Computed values

crystal & system & functional & remark & Bader charge of the reacting Cu atom at the transition state [e] & Bader charge of the reacting C atom at the transition state [e] & Bader charge of the reacting H atom at the transition state [e] \\
\hline
bare Cu(111) & reaction Hf(NMe2)4 → C8H23HfN4* + H* (by C-H scission; Hf(NMe2)4 = tetrakis(dimethylamido)hafnium) at a full inhibitor layer of diethyl sulfide (bound by Et2S → C4H9S* + ½ H2; 2.7 per nm²), 1.48 nm² cell & r2SCAN+rVV10 & the inhibitors move aside, over an unknown barrier & 0.06 & 0.53 & -0.26 \\